r2SCAN+rVV10 gives CuZrNbO5 [P21/c] (no spin) a density of 5.71 g/cm³ and a cohesive energy of 6.64 eV/atom. r2SCAN+rVV10 gives Cu5GaO3S [No. 14] a volume of 13.1 Å³/atom. r2SCAN meta-GGA gives CsLiMgH4 [No. 160] a volume of 14.7 Å³/atom. r2SCAN meta-GGA predicts that Fe8Pd9Pt9 [No. 83] has a net magnetic moment of 1.24 μB/atom.